[r²SCAN+rVV10] monoclinic InNb3O9 (C2/c, No. 15): density ρ = 3.97 g/cm³, decomposition energy (negative if stable) = 208 meV atom⁻¹, cohesion energy = 6.29 eV atom⁻¹
[r2SCAN] tetragonal LaPr3Co8P8 (P4/mmm, No. 123): density ρ = 6.84 g/cm³, decomposition energy (negative if stable) = 0 meV atom⁻¹, DOS at EF = 0.51 per eV per atom
[r2SCAN] tetragonal NpZnGe2 (P4/mmm, No. 123): formation energy = -0.35 eV atom⁻¹
[r2SCAN] tetragonal ordered Mg1.5Hg0.5Rh (P4/mmm, No. 123): mean atomic volume = 16.3 A^3/atom